dinickel boride (space group I4/mcm, tetragonal); linear response in r2SCAN; electron-phonon coupling λ in r2SCAN, with any correction for spin-orbit coupling: 0.21
Zr-Ru-In compound Zr3Ru4In (space group Im-3m, cubic), spin-orbit: if heavy; linear response in r2SCAN; electron-phonon coupling λ in r2SCAN, with any correction for spin-orbit coupling: 0.15
Ti2AlGe3 (titanium aluminum germanide) (space group Amm2, orthorhombic); linear response in r2SCAN; electron-phonon coupling λ in r2SCAN, with any correction for spin-orbit coupling: 0.20
Cu7Ag (space group Fm-3m); linear response in r2SCAN; electron-phonon coupling λ in r2SCAN, with any correction for spin-orbit coupling: 0.14
RbNa3Ag8 (space group P3m1), spin-orbit: if heavy; linear response in r2SCAN; electron-phonon coupling λ in r2SCAN, with any correction for spin-orbit coupling: 0.22
Ba4Nb3O10 (space group I4/mmm); linear response in r2SCAN; electron-phonon coupling λ in r2SCAN, with any correction for spin-orbit coupling: 0.23